Calculated properties

r²SCAN+rVV10 shifted to the HSE06 gap run on trigonal HgPtRb2H6 in P-3m1, #164 finished: photon energy hν at the 1 per micron onset of direct absorption = 4.06 eV, calculated offset of the absorption onset above the band gap = 1.18 eV, photon energy hν at the 10 per micron onset of direct absorption = 4.32 eV, absorption coefficient at 589 nm from direct transitions = 0.00 per μm, ideal solar cell efficiency η (thickness L = 0.5 μm, direct absorption) = 1.0 %